{"formula": "Pnma Ir2Si(100) on F-43m GaAs(100)", "xc": "r2SCAN+rVV10", "remark": "this method failed a lab check: work of separation", "work of separation (WoS) [J/m²]": 2.93}
{"formula": "Cmce P(010) on I-42d SiO2(101)", "xc": "r2SCAN+rVV10", "work of separation (WoS) [J/m²]": 0.16, "minimum interfacial distance [Å]": 2.92, "interfacial dipole energy [eV]": 0.24}
{"formula": "Fd-3m YNi2(111) on P63/mmc MoS2(0001)", "xc": "r2SCAN+rVV10", "remark": "this method failed a lab check: work of separation", "work of separation (WoS) [J/m²]": 1.53}
{"formula": "I-42d MgGeP2(101) on I-42d AgAlSe2(101), coincidence cell 4", "xc": "r2SCAN+rVV10", "interfacial separation energy per unit area [J/m²]": 0.76, "dipole at the interface [eV]": -0.54}